Computed values

DFT-LDA predicts that the (110) surface of Y3AgCu2 (P4/mmm) (9.8 Å film) has a mean density of states in a window of roughly ±0.2 eV centred on E_F of 0.831 states/eV per atom.